First-principles data

formula  case  theory  remark  result
amorphous In-Ga-Zn oxide (In:Ga:Zn = 1:4:1)  O atom (bonded to 1 In, 2 Ga and 1 Zn; 3.95 Å from the defect) at interstitial H (charge +1; as a hydroxyl; nearest metals In at 2.5 Å, In at 2.7 Å, Ga at 3.0 Å, In at 3.2 Å and In at 3.3 Å)  LAK on r2SCAN geometries  such values missed their lab check; a learned potential made the glass  ¹⁷O quadrupolar coupling constant C_Q 2.16 MHz
low-density amorphous structure of InGaZnO4 at 5.53 grams per cubic centimetre  O atom (bonded to 2 Ga and 1 Zn; 3.60 Å from the defect) at an O vacancy (charge 0; the missing O was bonded to 1 Ga and 2 Zn; nearest metals Zn at 1.7 Å, Ga at 1.9 Å, Zn at 2.5 Å, Zn at 3.3 Å and Ga at 3.8 Å)  LAK on r2SCAN geometries  such values missed their lab check; a learned potential made the glass; it may ionize in a larger cell  ¹⁷O quadrupolar coupling constant C_Q 4.71 MHz
amorphous In-Ga oxide (In:Ga = 1:2)  O atom (bonded to 2 In and 2 Ga at 1.86 to 2.36 Å), defect-free, quenched sample 1  r2SCAN with semicore states  such values missed their lab check; a learned potential made the glass  ¹⁷O quadrupolar coupling constant C_Q -1.88 MHz
a-Ga-Zn-O (cation ratio Ga:Zn = 5:1)  O atom (bonded to 3 Ga; to 2 Ga without the defect; 3.59 Å from the defect) at an O vacancy holding one H (charge -1; as H on metal; the missing O was bonded to 3 Ga; nearest metals Ga at 1.6 Å, Ga at 1.8 Å, Ga at 2.1 Å, Ga at 3.4 Å and Ga at 3.4 Å)  r2SCAN  such values missed their lab check; a learned potential made the glass; metals trap two of the electrons, and in HSE06 such forms are almost never as stable as charge +1  ¹⁷O quadrupolar coupling constant C_Q 5.18 MHz; quadrupole asymmetry parameter η 0.65
amorphous indium gallium zinc oxide with an atomic ratio of In:Ga:Zn = 2:1:1  O atom (of a hydroxyl; neighbours Zn at 2.04 Å (which has 4 O), In at 2.14 Å (6 O), Ga at 2.18 Å (5 O); H at 1.022 Å; 1.02 Å from the defect) at interstitial H (charge +1; as a hydroxyl; nearest metals Zn at 2.4 Å, Ga at 2.5 Å, In at 2.6 Å, In at 2.7 Å and In at 2.7 Å)  r2SCAN  such values missed their lab check; a learned potential made the glass  ¹⁷O quadrupolar coupling constant C_Q -2.90 MHz; quadrupole asymmetry parameter η 0.32
amorphous In-Ga oxide (In:Ga = 1:5)  O atom (bonded to 1 In and 2 Ga at 1.84 to 2.11 Å), defect-free, quenched sample 1  LAK on r2SCAN geometries  such values missed their lab check; a learned potential made the glass  ¹⁷O quadrupolar coupling constant C_Q 5.15 MHz
amorphous indium gallium zinc oxide with an atomic ratio of In:Ga:Zn = 5:1:3  O atom (bonded to 2 In and 2 Zn; 3.12 Å from the defect) at an O vacancy (charge 0; the missing O was bonded to 1 Ga and 2 Zn; nearest metals Ga at 1.6 Å, Zn at 1.7 Å, Zn at 1.7 Å, Zn at 3.0 Å and Zn at 3.2 Å)  r2SCAN  such values missed their lab check; a learned potential made the glass  ¹⁷O quadrupolar coupling constant C_Q 3.84 MHz; quadrupole asymmetry parameter η 0.56
amorphous In-Zn oxide (In:Zn = 1:3)  O atom (bonded to 1 In and 3 Zn; 3.84 Å from the defect) at interstitial H (charge -1; as a hydroxyl; nearest metals Zn at 2.2 Å, Zn at 2.4 Å, Zn at 2.4 Å, Zn at 2.4 Å and Zn at 2.4 Å)  LAK on r2SCAN geometries  such values missed their lab check; a learned potential made the glass; it may ionize in a larger cell; metals trap two of the electrons, and in HSE06 such forms are almost never as stable as charge +1  ¹⁷O quadrupolar coupling constant C_Q -1.94 MHz
amorphous indium gallium zinc oxide with an atomic ratio of In:Ga:Zn = 4:1:1  O atom (bonded to 2 In and 2 Ga; 3.54 Å from the defect) at interstitial H (charge +1; as a hydroxyl; nearest metals Ga at 2.4 Å, In at 2.6 Å, In at 2.6 Å, In at 2.9 Å and Ga at 3.2 Å)  r2SCAN  such values missed their lab check; a learned potential made the glass  ¹⁷O quadrupolar coupling constant C_Q 3.07 MHz; quadrupole asymmetry parameter η 0.37
amorphous In-Ga-Zn oxide (In:Ga:Zn = 2:3:1)  O atom (bonded to 2 In and 2 Zn; 3.78 Å from the defect) at an O vacancy (charge 0; the missing O was bonded to 2 In, 1 Ga and 1 Zn; nearest metals Ga at 1.6 Å, In at 1.7 Å, Zn at 2.1 Å, In at 2.5 Å and In at 3.5 Å)  LAK on r2SCAN geometries  such values missed their lab check; a learned potential made the glass  ¹⁷O quadrupolar coupling constant C_Q -1.65 MHz
amorphous indium gallium zinc oxide with an atomic ratio of In:Ga:Zn = 3:1:2  O atom (bonded to 1 In, 1 Ga and 2 Zn; 3.45 Å from the defect) at interstitial H (charge +1; as a hydroxyl; nearest metals Zn at 2.5 Å, In at 2.7 Å, Ga at 2.8 Å, Ga at 3.0 Å and In at 3.1 Å)  LAK on r2SCAN geometries  such values missed their lab check; a learned potential made the glass; the structure isn't a minimum in HSE06  ¹⁷O quadrupolar coupling constant C_Q -3.37 MHz
a-In-Zn-O (cation ratio In:Zn = 1:2)  O atom (bonded to 4 Zn at 1.96 to 2.24 Å), non-defective cell, melt-quench realization 2  HSE06 on r2SCAN geometries  such values missed their lab check; a learned potential made the glass  ¹⁷O quadrupolar coupling constant C_Q -3.03 MHz
amorphous indium gallium zinc oxide with an atomic ratio of In:Ga:Zn = 1:3:2  O atom (bonded to 3 Ga and 1 Zn; to 3 Ga without the defect; 3.72 Å from the defect) at interstitial H (charge -1; as a hydroxyl; nearest metals Zn at 2.2 Å, Ga at 2.5 Å, Ga at 2.7 Å, In at 2.8 Å and Ga at 3.0 Å)  LAK on r2SCAN geometries  such values missed their lab check; a learned potential made the glass; it may ionize in a larger cell; metals trap two of the electrons, and in HSE06 such forms are almost never as stable as charge +1; includes a lasting rearrangement of the glass  ¹⁷O quadrupolar coupling constant C_Q 3.67 MHz
amorphous In-Ga-Zn oxide (In:Ga:Zn = 1:1:2)  O atom (neighbours Zn at 1.90 Å (which has 4 O), Zn at 2.17 Å (5 O), In at 2.20 Å (4 O), In at 2.34 Å (6 O); 2.48 Å from the defect) at interstitial H (charge -1; as H on metal; nearest metals Zn at 1.8 Å, In at 1.9 Å, Zn at 2.9 Å, Ga at 3.0 Å and Zn at 3.2 Å)  r2SCAN  such values missed their lab check; a learned potential made the glass; usually not the lowest form at this charge  ¹⁷O quadrupolar coupling constant C_Q 2.91 MHz; quadrupole asymmetry parameter η 0.22
amorphous indium gallium zinc oxide with an atomic ratio of In:Ga:Zn = 1:2:1  O atom (bonded to 1 In and 2 Zn; 3.36 Å from the defect) at interstitial H (charge +1; as a hydroxyl; nearest metals Zn at 2.5 Å, Zn at 2.5 Å, Zn at 2.5 Å, Ga at 3.2 Å and Ga at 3.2 Å)  HSE06 on r2SCAN geometries  such values missed their lab check; a learned potential made the glass  ¹⁷O quadrupolar coupling constant C_Q 4.45 MHz
amorphous In2O3  O atom (bonded to 4 In; 3.42 Å from the defect) at interstitial H (charge +1; as a hydroxyl; nearest metals In at 2.6 Å, In at 2.6 Å, In at 2.8 Å, In at 2.8 Å and In at 3.5 Å)  r2SCAN  such values missed their lab check; a learned potential made the glass  ¹⁷O quadrupolar coupling constant C_Q -1.97 MHz; quadrupole asymmetry parameter η 0.32